Simulation summary

YMg5Ag2 (Immm) | r²SCAN | interband part of Im ε(ω) at a photon energy of 0.5 eV 69 | interband part of Im ε(ω) at a photon energy of 0.75 eV 61 | interband part of Im ε(ω) at a photon energy of 1 eV 31 | interband part of Im ε(ω) at a photon energy of 1.25 eV 26 | interband part of Im ε(ω) at a photon energy of 1.5 eV 21 | interband part of Im ε(ω) at a photon energy of 2 eV 17
Bi4Ba8O3 (I4/mmm, no. 139) | r2SCAN+rVV10 | interband part of Im ε(ω) at a photon energy of 0.5 eV 19 | interband part of Im ε(ω) at a photon energy of 0.75 eV 8.4 | interband part of Im ε(ω) at a photon energy of 1 eV 1.0 | interband part of Im ε(ω) at a photon energy of 1.25 eV 0.76 | interband part of Im ε(ω) at a photon energy of 1.5 eV 0.59 | interband part of Im ε(ω) at a photon energy of 2 eV 1.4
VPN3 (Amm2, no. 38) | r²SCAN | interband part of Im ε(ω) at a photon energy of 3 eV 4.8 | interband part of Im ε(ω) at a photon energy of 5 eV 4.4
CuAg2Sb (P4/mmm, no. 123) | r²SCAN | interband part of Im ε(ω) at a photon energy of 0.5 eV 48 | interband part of Im ε(ω) at a photon energy of 0.75 eV 11 | interband part of Im ε(ω) at a photon energy of 1 eV 4.9 | interband part of Im ε(ω) at a photon energy of 1.25 eV 4.3 | interband part of Im ε(ω) at a photon energy of 1.5 eV 6.7 | interband part of Im ε(ω) at a photon energy of 2 eV 16
InZn16Y2 (R3m, no. 160) | r²SCAN | interband part of Im ε(ω) at a photon energy of 0.5 eV 58 | interband part of Im ε(ω) at a photon energy of 0.75 eV 54 | interband part of Im ε(ω) at a photon energy of 1 eV 45 | interband part of Im ε(ω) at a photon energy of 1.25 eV 34 | interband part of Im ε(ω) at a photon energy of 1.5 eV 34 | interband part of Im ε(ω) at a photon energy of 2 eV 34
InIr2RhB (P4/mmm, no. 123) | r²SCAN | interband part of Im ε(ω) at a photon energy of 0.5 eV 17 | interband part of Im ε(ω) at a photon energy of 0.75 eV 14 | interband part of Im ε(ω) at a photon energy of 1 eV 23 | interband part of Im ε(ω) at a photon energy of 1.25 eV 22 | interband part of Im ε(ω) at a photon energy of 1.5 eV 21 | interband part of Im ε(ω) at a photon energy of 2 eV 30
Al8Sc (I4/mmm, no. 139) | r²SCAN | interband part of Im ε(ω) at a photon energy of 3 eV 15 | interband part of Im ε(ω) at a photon energy of 5 eV 3.9
GaIrYCa (Amm2, no. 38) | r²SCAN | interband part of Im ε(ω) at a photon energy of 0.5 eV 47 | interband part of Im ε(ω) at a photon energy of 0.75 eV 45 | interband part of Im ε(ω) at a photon energy of 1 eV 42 | interband part of Im ε(ω) at a photon energy of 1.25 eV 30 | interband part of Im ε(ω) at a photon energy of 1.5 eV 25 | interband part of Im ε(ω) at a photon energy of 2 eV 18
ordered BaPt2Ga1.5Al0.5 (P-4m2, no. 115) | r²SCAN | interband part of Im ε(ω) at a photon energy of 0.5 eV 77 | interband part of Im ε(ω) at a photon energy of 0.75 eV 59 | interband part of Im ε(ω) at a photon energy of 1 eV 38 | interband part of Im ε(ω) at a photon energy of 1.25 eV 26 | interband part of Im ε(ω) at a photon energy of 1.5 eV 17 | interband part of Im ε(ω) at a photon energy of 2 eV 13
Au14CuPd (P4/mmm, no. 123) | r²SCAN | interband part of Im ε(ω) at a photon energy of 3 eV 7.4 | interband part of Im ε(ω) at a photon energy of 5 eV 4.8
PdCuZn6 (R-3m) | r²SCAN | interband part of Im ε(ω) at a photon energy of 0.5 eV 18 | interband part of Im ε(ω) at a photon energy of 0.75 eV 11 | interband part of Im ε(ω) at a photon energy of 1 eV 4.7 | interband part of Im ε(ω) at a photon energy of 1.25 eV 4.3 | interband part of Im ε(ω) at a photon energy of 1.5 eV 5.1 | interband part of Im ε(ω) at a photon energy of 2 eV 16
Au3AgLa2Si4 (P-4m2, no. 115) | r²SCAN | interband part of Im ε(ω) at a photon energy of 3 eV 14 | interband part of Im ε(ω) at a photon energy of 5 eV 6.7
Al5PdRhBa (Imm2, no. 44) | r²SCAN | interband part of Im ε(ω) at a photon energy of 0.5 eV 60 | interband part of Im ε(ω) at a photon energy of 0.75 eV 40 | interband part of Im ε(ω) at a photon energy of 1 eV 38 | interband part of Im ε(ω) at a photon energy of 1.25 eV 25 | interband part of Im ε(ω) at a photon energy of 1.5 eV 21 | interband part of Im ε(ω) at a photon energy of 2 eV 12
Tl4Y3Li (R-3m, no. 166) | r²SCAN | interband part of Im ε(ω) at a photon energy of 0.5 eV 80 | interband part of Im ε(ω) at a photon energy of 0.75 eV 44 | interband part of Im ε(ω) at a photon energy of 1 eV 32 | interband part of Im ε(ω) at a photon energy of 1.25 eV 26 | interband part of Im ε(ω) at a photon energy of 1.5 eV 27 | interband part of Im ε(ω) at a photon energy of 2 eV 22
Ga4Ti2Hf (I4/mmm, no. 139) | r²SCAN | interband part of Im ε(ω) at a photon energy of 3 eV 14 | interband part of Im ε(ω) at a photon energy of 5 eV 13
Cs3Hg2CdBr9 (P-3m1) | r2SCAN+rVV10 | interband part of Im ε(ω) at a photon energy of 0.5 eV 0.18 | interband part of Im ε(ω) at a photon energy of 0.75 eV 0.18 | interband part of Im ε(ω) at a photon energy of 1 eV 1.0 | interband part of Im ε(ω) at a photon energy of 1.25 eV 1.3 | interband part of Im ε(ω) at a photon energy of 1.5 eV 1.2 | interband part of Im ε(ω) at a photon energy of 2 eV 1.3
BiSn2In2 (I4/mmm, no. 139) | r2SCAN+rVV10 | interband part of Im ε(ω) at a photon energy of 3 eV 10 | interband part of Im ε(ω) at a photon energy of 5 eV 1.9
Sc3Zn2In4 (C2/m) | r²SCAN | interband part of Im ε(ω) at a photon energy of 3 eV 19 | interband part of Im ε(ω) at a photon energy of 5 eV 7.4
Ba2GeSi2 (C2/m) | r²SCAN | interband part of Im ε(ω) at a photon energy of 0.5 eV 25 | interband part of Im ε(ω) at a photon energy of 0.75 eV 27 | interband part of Im ε(ω) at a photon energy of 1 eV 19 | interband part of Im ε(ω) at a photon energy of 1.25 eV 18 | interband part of Im ε(ω) at a photon energy of 1.5 eV 14 | interband part of Im ε(ω) at a photon energy of 2 eV 12
tetraberyllium boride (P4/nmm, no. 129) | r²SCAN | interband part of Im ε(ω) at a photon energy of 0.5 eV 2.9 | interband part of Im ε(ω) at a photon energy of 0.75 eV 4.2 | interband part of Im ε(ω) at a photon energy of 1 eV 5.1 | interband part of Im ε(ω) at a photon energy of 1.25 eV 5.5 | interband part of Im ε(ω) at a photon energy of 1.5 eV 6.9 | interband part of Im ε(ω) at a photon energy of 2 eV 6.9
GaAuCuTi (F-43m, no. 216) | r²SCAN | interband part of Im ε(ω) at a photon energy of 3 eV 12 | interband part of Im ε(ω) at a photon energy of 5 eV 11
Sc2Y2C3 (C2/m, no. 12) | r²SCAN | interband part of Im ε(ω) at a photon energy of 3 eV 7.5 | interband part of Im ε(ω) at a photon energy of 5 eV 5.3
Sn9CaSr2 (P4/mmm, no. 123) | r²SCAN | interband part of Im ε(ω) at a photon energy of 3 eV 5.7 | interband part of Im ε(ω) at a photon energy of 5 eV 4.8
BaIr2Zn3 (Cmcm) | r²SCAN | interband part of Im ε(ω) at a photon energy of 3 eV 7.4 | interband part of Im ε(ω) at a photon energy of 5 eV 7.1
Ir2NiTe4 (Fd-3m, no. 227) | r²SCAN | interband part of Im ε(ω) at a photon energy of 0.5 eV 77 | interband part of Im ε(ω) at a photon energy of 0.75 eV 61 | interband part of Im ε(ω) at a photon energy of 1 eV 20 | interband part of Im ε(ω) at a photon energy of 1.25 eV 9.6 | interband part of Im ε(ω) at a photon energy of 1.5 eV 11 | interband part of Im ε(ω) at a photon energy of 2 eV 14
Ba2Au4In2Al (I4/mmm) | r²SCAN | interband part of Im ε(ω) at a photon energy of 3 eV 8.7 | interband part of Im ε(ω) at a photon energy of 5 eV 4.9
Sc3BSb (Pm-3m, no. 221) | r²SCAN | interband part of Im ε(ω) at a photon energy of 0.5 eV 5.2 | interband part of Im ε(ω) at a photon energy of 0.75 eV 15 | interband part of Im ε(ω) at a photon energy of 1 eV 21 | interband part of Im ε(ω) at a photon energy of 1.25 eV 17 | interband part of Im ε(ω) at a photon energy of 1.5 eV 19 | interband part of Im ε(ω) at a photon energy of 2 eV 15
Hf2ZrO (Pnna) | r²SCAN | interband part of Im ε(ω) at a photon energy of 0.5 eV 28 | interband part of Im ε(ω) at a photon energy of 0.75 eV 22 | interband part of Im ε(ω) at a photon energy of 1 eV 26 | interband part of Im ε(ω) at a photon energy of 1.25 eV 24 | interband part of Im ε(ω) at a photon energy of 1.5 eV 25 | interband part of Im ε(ω) at a photon energy of 2 eV 19
La2MgAu3Al4 (P-4m2) | r²SCAN | interband part of Im ε(ω) at a photon energy of 3 eV 10 | interband part of Im ε(ω) at a photon energy of 5 eV 8.6
L21 Co2MnAs | r²SCAN | interband part of Im ε(ω) at a photon energy of 3 eV 25 | interband part of Im ε(ω) at a photon energy of 5 eV 6.3
InBaK2As2 (Pmc2_1, no. 26) | r2SCAN+rVV10 | interband part of Im ε(ω) at a photon energy of 0.5 eV 2.2 | interband part of Im ε(ω) at a photon energy of 0.75 eV 2.1 | interband part of Im ε(ω) at a photon energy of 1 eV 3.4 | interband part of Im ε(ω) at a photon energy of 1.25 eV 6.0 | interband part of Im ε(ω) at a photon energy of 1.5 eV 5.9 | interband part of Im ε(ω) at a photon energy of 2 eV 6.0
Ga2Cu2ScCa (P-3m1, no. 164) | r²SCAN | interband part of Im ε(ω) at a photon energy of 3 eV 11 | interband part of Im ε(ω) at a photon energy of 5 eV 7.5